DFT results

| formula | space group | system | method | remark | transverse orbital magnetoresistance Δρ/ρ at Bλ = 100 T nm (averaged over three axes) [%] | transverse orbital magnetoresistance Δρ/ρ at Bλ = 1000 T nm (averaged over three axes) [%] | longitudinal Lorentz-force magnetoresistance Δρ/ρ0 (three-axis mean, B × mean free path = 100 T nm) [%] | longitudinal Lorentz-force magnetoresistance Δρ/ρ0 (three-axis mean, B × mean free path = 1000 T nm) [%] |
|---|---|---|---|---|---|---|---|---|
| LaAl4 | I4/mmm | geometry optimized at the r²SCAN level | r²SCAN + Boltzmann transport with a constant mean free path | not checked against measurements | 1.7 | 37 | 0.69 | 14 |
| MnP-type ZrTe | - | r²SCAN geometry, b < c < a setting | LAK + Boltzmann transport with a constant mean free path | not checked against measurements | 2.1 | 88 | 1.0 | 25 |